DD-r²SCAN predicts that the Rhᵢ defect in alpha-Al₂O₃ (space group R3̄c) (ground-state configuration in each charge state) (remark: the supercell may bias an open shell's anisotropy; not checked against measurements) has a lowest principal value of the elastic dipole tensor for q = +1, EF = E_VBM (positive = expansive) of 23.2 eV, an intermediate principal value of the elastic dipole tensor (positive = expansive) for charge state +1, Fermi level at the VBM of 23.2 eV and a highest elastic dipole principal value for the defect with charge +1, Fermi level at the top of the valence band (expansion positive) of 38.1 eV.

RPBE//rev-vdW-DF2 predicts that the elementary step *SiCl₄ → *SiCl₃ + *Cl on Si-terminated C54-TiSi₂(111) in the presence of 8.8 preadsorbed CH₃ per nm² (1.36 nm² surface supercell) (remark: the surface itself rearranges; may include a further rebuilding of the surface; the barrier may be too low, as DFT didn't follow the whole path; the reactant is unbound in this method, so this means little) has an Ea from the adsorbed reactant of 2.14 eV.

RPBE//rev-vdW-DF2 gives the reaction Pt(CH2CHCH2)2* → Pt(CH2CHCH2)* + CH2CHCH2* on Si-terminated PtSi(011) (axes b < a < c) precovered with 3.8 CH2CHCH2 per nm² (1.58 nm² surface supercell) (remark: the layer rearranges into a higher form than its reference, and a lower one may exist; no saddle, and the path may rise further) a proposed-path barrier height above the adsorbed initial state of 0.25 eV.

PBEsol + non-self-consistent spin-orbit coupling on rescaled r²SCAN geometries gives a free-standing 1.91 nm thick (110) film of OsAl (space group Pm-3m) (9 atomic layers, 300 K, current along [1-10]) (remark: not checked against measurements) a conductance per unit width in the ballistic limit of 20.1 G₀/nm, a specific ballistic conductance Gb/A of 0.818 ×10¹⁵ S/m², an area-normalized ballistic conductance relative to bulk of 0.654 and a ratio of electrical conductivity to that of the bulk for a common constant relaxation time of 0.497.

LAK on r²SCAN geometries predicts that an O atom (bonded to 2 Ga and 1 Zn at 1.83 to 1.93 Å) in non-crystalline In–Ga–Zn oxide with [In]:[Ga]:[Zn] = 2:3:1 (defect-free quenched configuration #7) (remark: such values missed their lab check; a learned potential made the glass) has a ¹⁷O quadrupolar coupling constant C_Q of 4.44 MHz.

RPBE on r²SCAN geometries gives vacancy-assisted platinum migration in AlIr (space group Pm3̄m) (substituting for Al, as a complex with a vacant Al site) (remark: not checked against measurements; may not be converged with the cell's size) a vacancy–solute binding energy, positive for attraction of -0.27 eV.

rev-vdW-DF2//r²SCAN+rVV10 predicts that AlEt3 adsorbed on chlorinated monoclinic HfO2(-111), with 2.3 terminal Cl and 6.9 bridging Cl per nm² (0.76 intact molecules per nm²) (remark: not checked against measurements; counts from the monomer, though the vapour can be largely dimers) has a binding energy to the surface (negative if bound) of -0.72 eV.

r²SCAN predicts that vacancy-assisted zinc migration in RuSi (space group Pm3̄m) (substituting for Si, as a complex with a vacant Si site) (remark: not checked against measurements; may not be converged with the cell's size) has a vacancy–solute binding energy, positive for attraction of -0.30 eV.

HSE06 ΔSCF on r²SCAN+rVV10 geometries predicts that a surface Si atom (bonded to H and 2 Si, and to O of the adsorbate; 1.5 Å below the adsorbate-free surface's top heavy atom) beside reacted SO2 (inserted into a surface Si-Si bond) on Si(100)-(2×1), with one OH and one H on each dimer, and every OH on the same side of the row (coverage 0.85 per nm²) (remark: its lab check passed, but had no case like this; the surface is metastable, as it has a lower form; other products may be lower) has an EB(Si 2p3/2) (adsorbate-free surface E_vac = 0, calibrated to one experimental line) of 104.81 eV and a Si 2p3/2 binding energy shift relative to the substrate peak of 1.12 eV.

HSE06 predicts that the Mnᵢ defect in ordered In₀.₂₅Al₀.₇₅P (space group P4̄3m) (ordered phase of the alloy) has a r_min(Mn–P), charge state q = +2 of 2.39 Å, a r_min(Mn–P), charge state q = +1 of 2.43 Å and a r_min(Mn–P), charge state q = 0 of 2.38 Å.

transition-state theory on rev-vdW-DF2//r²SCAN+rVV10 gives the ligand transfer F* + SiHCl(CH3)2 → H* + SiFCl(CH3)2, which hands H to a top Si atom (originally bonded to 3 O and 1 F) on am-SiO₂ with 4.1 F per nm² of surface (surface unit cell of 1.45 nm²) (remark: r2SCAN+rVV10 missed its lab check on barriers; one patch of a glass that a learned potential made; the surface is metastable, as it has a lower form) a lg(r/s⁻¹) per free surface site at 150 °C, starting from the gas at a pressure of 1 Torr of -16.5, a lg(r/s⁻¹) per free surface site at 250 °C, starting from the gas at a pressure of 1 Torr of -13.3, a lg(r/s⁻¹) per free surface site at 350 °C, starting from the gas at a pressure of 1 Torr of -11.0, a log10 k_ads→TS (s⁻¹) at 150 °C, adsorbed state as reactant of -8.8, a log10 k_ads→TS (s⁻¹) at 250 °C, adsorbed state as reactant of -4.9 and a log10 k_ads→TS (s⁻¹) at 350 °C, adsorbed state as reactant of -2.2.

ωB97M-V/SMD//B3LYP-D4 with 12 explicit outer waters predicts that inner-sphere complex formation in water ([Cr(H₂O)₆]³⁺ + I⁻ ⇌ [CrI(H₂O)₅]²⁺ + H₂O) (remark: this method missed its lab check; the method's mean absolute error on like measurements is 2.5 log units) has a log K for binding at 25 °C of -4.8 and a standard Gibbs energy of reaction (ΔrG°) at 25 °C of 27.3 kJ/mol.

BEEF-vdW on rev-vdW-DF2 geometries gives an ordered monolayer of the carboxylic acid C5H10O2 (R-COOH → RCOO* + ½ H2, R = butyl) on bare Ir(111) (5.24 molecules per nm², 1 per cell) (remark: this kind of calculation missed its lab check; such changes were mostly too negative) a work function change upon coating of -2.15 eV.

r²SCAN+rVV10 predicts that a surface O atom (bonded to H and 2 Ti; 0.8 Å below the adsorbate-free surface's top heavy atom) beside intact adsorbed BuPO3H2 on hydroxyl-covered anatase TiO₂(001) with a terminal OH density of 4.7 × 10¹⁴ cm⁻² (surface coverage 0.78 nm⁻²) (remark: the real surface's full reconstruction is left out) has an O-H bond distance of 0.97 Å, a length of the shortest oxygen–titanium bond of 1.91 Å and a length of the longest oxygen–titanium bond of 2.59 Å.

PBE0-D3(BJ)//ωB97X-D3(BJ) gives the complex of Hf(N(CH₃)₂)3(HCOO) with HN(CH₃)₂ formed in the gas-phase protolysis of Hf(N(CH₃)₂)4 by HCOOH (singlet spin state) (remark: not checked against measurements) a relative enthalpy at 298 K (vs. separated reactants) of -172.9 kJ/mol.

harmonic transition-state theory on rev-vdW-DF2 gives the reaction Al(acac)(CH3)* → Al(acac)* + CH3* on Al-terminated NiAl(100) (acac: acetylacetonate) (remark: this method missed its lab check on barriers) a log10 of the forward rate constant in s⁻¹ at 200 °C of -0.5, a log10 of the forward rate constant in s⁻¹ at 300 °C of 1.9, a log10 of the forward rate constant in s⁻¹ at 400 °C of 3.5 and a base-10 logarithm of the per-site reverse rate constant in s⁻¹ at 300 °C and unit coverages of 5.7.

HSE06 on r²SCAN geometries gives Ta-substituted anatase TiO₂ (I41/amd) ([Ta] = 1.8×10²¹ cm⁻³, 6.25% of Ti sites) (periodic dopants in charge state q = 0, undoped lattice parameters from r2SCAN, w/o SOC) (remark: not checked against measurements) an electron Fermi energy referenced to the conduction band edge of 0.550 eV.

r²SCAN+rVV10//rev-vdW-DF2 gives NO adsorbed on Mo(110) precovered with 4.5 N(CH3)2 per nm² (1.12 nm² cell) (remark: the same calculation in rev-vdW-DF2 missed its lab check on clean surfaces; the layer rearranges into a higher form than its reference, and a lower one may exist) a ΔE_ads (negative for stable adsorption) of -3.69 eV and an adsorption energy relative to that on the clean surface (positive = destabilized) of 0.27 eV.

a mean-field microkinetic model on RPBE//rev-vdW-DF2 (worse than guessing on published processes) predicts that thermal ALD of Rh on Rh(111) using (EtCp)Rh(CO)2 followed by H₂O (doses: 10 Pa for 2 s then 100 Pa for 10 s, with 5 s purges) (remark: this model missed its lab check; the model has no sink for the precursor's carbon, so any that stays limits growth; unlimited, CVD-like growth from an endless supply of gas, with solid C favoured; not yet steady) has a net Rh loading per cycle at T = 100 °C of 2.8 atoms/nm² and a net Rh loading per cycle at T = 200 °C of 10 atoms/nm².

ωB97M-V/SMD//B3LYP-D4 predicts that the aqueous cleavage of the Hf-O bond of Hf(OH)3-OTi(OH)3 (a cluster model of doped or mixed HfO2) by H3PO4 (3 further explicit waters, etchant at 1 mol/L, a path on which the metal first binds the new group) (remark: this method missed its lab check; the metal has fewer neighbors than in many solids, so may react far more easily than its film; the metal may hold too few waters; ωB97M-V's barriers on metals are below measured ones; forms with a further bridge, which can be much lower, were left out) has a ΔG‡ component at 25 °C from the electronic energy in vacuum of 96.9 kJ/mol, an implicit solvation term in ΔG‡ (25 °C) of -47.4 kJ/mol, a ZPE correction to the activation free energy at 25 °C of 11.2 kJ/mol, a thermal enthalpy component of the free energy barrier at 25 °C of -6.6 kJ/mol and an entropy correction (-TΔS) to the Gibbs activation energy at 25 °C of 14.0 kJ/mol.

DLPNO-CCSD(T)/CBS//B3LYP-D4 plus ωB97M-V/SMD solvation gives the Si-Si bond oxidation of SiH₃-SiH₃ (silicon cluster model) by HO₂⁻ in aqueous solution (no extra waters treated explicitly, 1 molar etchant, oxidation in multiple steps) (remark: this method missed its lab check; with so few waters the separated reactants lie too high, so the etchant seems too reactive) a ΔG of the product complex vs. separated reactants (25 °C) of -529.1 kJ/mol.

r²SCAN ΔSCF predicts that an O atom (neighbours Ga at 1.91 Å (which has 3 O), Zn at 1.94 Å (4 O), Zn at 2.00 Å (4 O), Zn at 2.00 Å (3 O); 2.5 Å from the defect) at an O vacancy holding one H (charge +1; as H on metal; the missing O was bonded to 1 Ga and 3 Zn; nearest metals Ga at 1.7 Å, Zn at 2.2 Å, Zn at 2.3 Å, Zn at 2.6 Å and Zn at 3.4 Å) in amorphous GaZnO_x (Ga/Zn = 1/2) (remark: not checked against measurements; a learned potential made the glass; without the cell's charged background, about 0.2 eV higher per unit of positive charge) has an O 1s core-level shift (CLS) from the mean O binding energy in the pristine film of 0.25 eV.

r²SCAN gives the N_B defect in hexagonal BN (overall spin moment 1 μB when the defect charge is +1, 0 μB when it is 0) (remark: such barriers missed their lab check, and real ones can be far lower) a Marcus barrier for valence-band hole capture by the 0 charge state of 0.07 eV.

GGA-PBEsol predicts that the band of the Ge-O stretch of OH bonded to Ge (3 modes per cell) at the reacting site before the step O-H* + Hf(NEtMe)4 → O-Hf(NEtMe)3* + HNEtMe on Ge(100)-(2×1), with one OH and one H on each dimer, and every OH on the same side of the row (1.3 nm² cell) has a mean internuclear distance r of the bonds taking part in the stretch of 1.814 Å.

r²SCAN+rVV10 predicts that the reaction Si-O + H2S → Si-SH + H-O of one molecule with one Si-O bond in hydrogen-free a-SiOC containing 9 at.% carbon (Si₄₂C₁₀O₆₄ cell) (transition state of attack on Si bonded to 3 O and 1 C at one representative 1.66 Å bond, displacing O bonded to 2 Si at 129° to that bond) (remark: the glass is a bond-switching model; a higher saddle may lie on the way) has a distance between the attacked Si and the leaving O of 3.11 Å, a distance between the attacked Si and the S of the molecule of 2.17 Å, a d(S_molecule–H_transferred) of 1.92 Å and an O(leaving)–H(transferred) distance of 0.98 Å.

PBEsol ΔSCF on r²SCAN+rVV10 geometries predicts that an O atom (in CO; bonded to C; one of 2 alike) of the adsorbed product of the step Co(C5H5)(CO)* → Co(C5H5)* + CO* (earlier: CoCp(CO)2 dissociates at its bond to CO) on clean Cu(111) (surface coverage 1.14 nm⁻²) (remark: not checked against measurements; may be in another magnetic state; the product may have lower forms) has a ΔEB(O 1s) + Φ(adsorbate-free surface), relative to gaseous (C5H5)Co(CO)2, O bonded to C of -2.72 eV.

HSE06 predicts that Mg on Si's site next to interstitial O in β-Si3N4 (space group P63/m) (charge -1, spin 1/2, about Cs symmetry, nucleus: Si with 4 N at 1.72 to 1.75 Å, 2.76 Å from the atom with the most spin) (remark: the isotropic part lacks core polarization) has an isotropic part of the ²⁹Si hyperfine tensor of 1.72 MHz and an axial component b of the ²⁹Si hyperfine tensor (A∥ = a + 2b) of -0.57 MHz.

r²SCAN with a full core hole predicts that an O atom (neighbours Zn at 1.91 Å (which has 5 O), Zn at 1.95 Å (5 O), In at 2.19 Å (6 O), In at 2.49 Å (5 O)) in low-density amorphous InGaZnO₄ (5.53 g/cm³) (quenched sample no. 7, free of defects, convolved with a 1 eV broadening function, energies calibrated on the observed peak of ZnO) (remark: not checked against measurements; a learned potential made the glass) has an O K-edge XANES peak height (absolute cross section, peak 1 of 5) of 0.85 Mb, a σ_peak (O K-edge, 2nd of 5 peaks) of 0.83 Mb, a σ_peak (O K-edge XAS, peak 3 of 5) of 0.77 Mb, a peak absorption cross section σ_peak at the oxygen K edge (4th peak out of 5) of 0.51 Mb and a peak absorption cross section σ_peak at the oxygen K edge (5th peak out of 5) of 0.37 Mb.

PBEsol on HSE06 geometries gives Ti_Hf-Al_Hf in ordered Hf₀.₅Zr₀.₅O₂ (space group Pc) (polar orthorhombic phase, Hf and Zr in alternate (001) planes, charge -2, spin 1/2, about C1 symmetry, nucleus: Ti with 6 O at 1.98 to 2.19 Å, part of the defect and with the most spin) (remark: not checked against measurements) a quadrupole coupling constant eQV_zz/h for titanium-47 of 34.9 MHz.

BEEF-vdW on rev-vdW-DF2 geometries gives an ordered monolayer of the amine C10H6F17N (R-NH2 → RNH2*, R = 1H,1H,2H,2H-perfluorodecyl) on clean Ag(111) (2.78 molecules/nm², 1 per cell) (remark: this kind of calculation missed its lab check; such changes were mostly too negative) a work function change upon coating of -0.85 eV.

PBEsol ΔSCF on r²SCAN+rVV10 geometries gives a Pt atom (bonded to 4 C, and to As of the surface) of intact adsorbed Pt(MeCp)Me3 on clean (110) surface of GaAs (surface coverage 0.74 nm⁻²) (remark: its lab check passed, but had no case like this; partly dissociated, with a bond stretched by over 18%; its calibration, in a metal, may not carry over; less sure for a transition metal in a compound) an EB(Pt 4f7/2) (adsorbate-free surface E_vac = 0, calibrated to one experimental line) of 77.95 eV.

optB86b-vdW on r²SCAN geometries predicts that the Rh_C defect in Ta₂C (space group P3̄m1) (rich limits from the elemental reference phases or the onset of spontaneous vacancy formation, neglecting secondary compound phases) (remark: not checked against measurements) has a Rh impurity formation energy in the Ta-rich limit, referenced to bulk Rh of 4.26 eV and a Rh impurity formation energy in the C-rich limit, referenced to bulk Rh of 6.25 eV.